r2SCAN+D3(BJ)-ATM predicts that a neutral oxygen interstitial (O_i) in ZrSnS4 [C2/m, No. 12] (36-atom host supercell, chemical potentials taken from the elemental phases) has a formation energy of -0.94 eV. HSE06 gives a neutral magnesium antisite on the indium site (Mg_In) in MgPd3In3 [R-3m, No. 166] (28-atom host supercell, chemical potentials taken from the elemental phases) (remark: doubtful: it includes the strain energy of another functional's geometry) a formation energy of -0.35 eV. GGA-PBEsol gives a neutral zinc antisite on the yttrium site (Zn_Y) in Y2CoZn [Fm-3m, No. 225] (32-atom host supercell, chemical potentials taken from the elemental phases) (remark: doubtful: the cells may be in different spin or electronic states, so their differences needn't come from the stated change) a formation energy of 1.12 eV. GGA-PBEsol predicts that a neutral iridium vacancy defect (Vac_Ir) (site 1 of 2) in Mo12Ir2PtAl [Pmm2, No. 25] (32-atom host supercell, chemical potentials taken from the elemental phases) has a formation energy of 3.29 eV.